[PBEsol] Si: silicon with 1 As and 1 B added, and 3 Si removed, structure 6da078: E − E_start = -0.24 eV